Simulation summary

Formula & System & Method & Remark & Result \\
\hline
O vacancy with added H near the interface of Hf0.5Zr0.5O2/SiO2 on Si(001) & 0.1 Å on the Hf0.5Zr0.5O2 side of interface 2, the first interface of SiO2 with Hf0.5Zr0.5O2 & HSE & one site in one model; the defect moves or rebonds away from this site; includes a wider rearrangement of the stack; a lower structure may be missing; the passivant doesn't stay bonded at the defect; its depth differs with its charge; not checked against measurements & ΔE_pass (molecular H2 reference, EF at Si midgap, negative if exothermic) 0.37 eV \\
near-interface O vacancy complexed with 2 H atoms for SiO2 on the polar faces of Al0.25Ga0.75N & 1.0 Å into amorphous SiO2 from interface 1 (metal-polar Al0.25Ga0.75N(0001)/SiO2) & HSE & one site in one model; includes a wider rearrangement of the stack; not checked against measurements & E_pass (vs. H2 molecules, EF at Al0.25Ga0.75N midgap, exothermic if negative) -1.15 eV \\
an O dangling bond (backed by one Si) with added H near the interface of amorphous SiO2 on monolayer MoS2 & 0.7 Å into the amorphous SiO2 from interface 2 & r2SCAN+rVV10 & one site in one model; includes a wider rearrangement of the stack; a lower structure may be missing; the same calculation in HSE06 missed its lab check & passivation reaction energy (negative = exothermic) with H2 molecules as the reservoir, EF at mid-gap of monolayer MoS2 -2.30 eV \\
near-interface N vacancy complexed with 2 H atoms for Si3N4 on the polar faces of GaN & depth 5.1 Å in a-Si3N4 from interface 1 with the Ga face (0001) of GaN & HSE & one site in one model; includes a wider rearrangement of the stack; the passivant doesn't stay bonded at the defect; not checked against measurements & E_pass (vs. H2 molecules, EF at GaN midgap, exothermic if negative) -1.08 eV \\
Si vacancy with added 2 H near the interface of Si2N2O on Si(001) & z = 3.5 Å into Si, with z = 0 at interface 1 & HSE & one site in one model; a broken-symmetry spin state; an unsure charge correction; not checked against measurements & ΔE_pass (molecular H2 reference, EF at Si midgap, negative if exothermic) -2.71 eV \\
C vacancy with added 3 H near the interface of SiO2 on the polar faces of 4H-SiC & 3.8 Å deep in 4H-SiC, interface 1, Si-face (0001) 4H-SiC/SiO2 & HSE & one site in one model; not checked against measurements & passivation energy E_pass vs. H2 molecules at EF = Ev + Eg/2 of 4H-SiC (exothermic if negative) -0.79 eV \\
an O vacancy with added H near the interface of amorphous HfO2 on amorphous Al2O3 & 1.9 Å into the amorphous HfO2 from interface 1 & r²SCAN & one site in one model; the defect moves or rebonds away from this site; a lower structure may be missing; not checked against measurements & E_reaction (passivation, H2 reservoir) at EF = E_midgap of amorphous HfO2, negative for exothermic 0.95 eV \\
O vacancy–H complex in the interface region of Al2O3 on 4H-SiC(0001) & 0.8 Å into a-Al2O3 from interface 1 (a-Al2O3 on Si-face (0001) 4H-SiC) & HISS & one site in one model; includes a wider rearrangement of the stack; not checked against measurements & passivation energy E_pass vs. H2 molecules at EF = Ev + Eg/2 of 4H-SiC (exothermic if negative) -1.24 eV \\